DFT results

β-molybdenum monoboride (Cmcm, orthorhombic), (001)-oriented surface, 9.2 Å thick film
functional: r2SCAN
density of states within about 0.2 eV of the Fermi energy: 0.612 states/eV per atom

IrTiSi$_2$ (Pmc2$_1$, orthorhombic), (010)-oriented surface, 4.6 Å thick film
functional: PBEsol
density of states within about 0.2 eV of the Fermi energy: 0.739 states/eV per atom

CdO, (110) film, about 9 Å thick, with Cu for the outermost Cd
functional: PBEsol
density of states within about 0.2 eV of the Fermi energy: 0.513 states/eV per atom
spin polarization around the Fermi energy: 13.96 %
maximum local spin moment: 0.153 μB

Nb$_2$TaN$_3$ (Cm, monoclinic), (010)-oriented surface, 4.4 Å thick film
functional: PBE
density of states within about 0.2 eV of the Fermi energy: 0.873 states/eV per atom

Co$_2$MoTa$_3$ (Fmm2, orthorhombic), (110)-oriented surface, 4.2 Å thick film
functional: PBEsol
density of states within about 0.2 eV of the Fermi energy: 1.177 states/eV per atom

NiTiSi$_4$ (R-3m, rhombohedral)
functional: PBE
density of states within about 0.2 eV of the Fermi energy: 0.342 states/eV per atom

MnP-type nickel germanide
functional: PBEsol
density of states within about 0.2 eV of the Fermi energy: 0.275 states/eV per atom

ZrTiSe4 (P2/m), sheet, 3 layers
functional: PBE+D3(BJ)
remark: doubtful
density of states within about 0.2 eV of the Fermi energy: 0.178 states/eV per atom

AuCuFe2Bi2 (P-4m2), (001) surface, 7.6 Å film
functional: PBE
density of states within about 0.2 eV of the Fermi energy: 1.040 states/eV per atom
spin polarization around the Fermi energy: -62.71 %
maximum local spin moment: 2.655 μB

L12 TiZn3 (Pm-3m), (111) surface, 8.9 Å film
functional: LDA
density of states within about 0.2 eV of the Fermi energy: 0.817 states/eV per atom

C54 titanium digermanide
functional: optB88-vdW
density of states within about 0.2 eV of the Fermi energy: 0.353 states/eV per atom

Al$_5$Ga (C2/m, monoclinic), (100)-oriented surface, 18.1 Å thick film
functional: PBEsol
density of states within about 0.2 eV of the Fermi energy: 0.440 states/eV per atom

AuHf$_2$ (I4/mmm, tetragonal), (110)-oriented surface, 6.8 Å thick film
functional: PBE
density of states within about 0.2 eV of the Fermi energy: 1.502 states/eV per atom

FeMnCaAs$_2$ (I-4m2, tetragonal), (100)-oriented surface, 5.7 Å thick film
functional: PBEsol
density of states within about 0.2 eV of the Fermi energy: 0.745 states/eV per atom
spin polarization around the Fermi energy: 6.24 %
maximum local spin moment: 2.867 μB

CsCl-type RuSi (Pm-3m), (110) surface, 12.5 Å film
functional: PBE
remark: doubtful
density of states within about 0.2 eV of the Fermi energy: 0.324 states/eV per atom

CdAgSb$_3$ (I4mm, tetragonal), 2D sheet, 2L
functional: rVV10
density of states within about 0.2 eV of the Fermi energy: 0.474 states/eV per atom